DFT results

With GGA-PBEsol, we obtain for WIr3Co2 (#12) a calculated energy band gap of 0.0 eV. With LAK, we obtain for InAl3PBi3 (#25) (in the InGa3PBi3 lattice) a calculated energy band gap of 0.0 eV. Calculations on Pb2SnO4 (lead orthostannate) (#139) (under 12 GPa pressure) with M06-HF yield a calculated energy band gap of 9.2 eV. Calculations on IrTeBr (C2/m) with DSH yield a calculated energy band gap of 1.6 eV.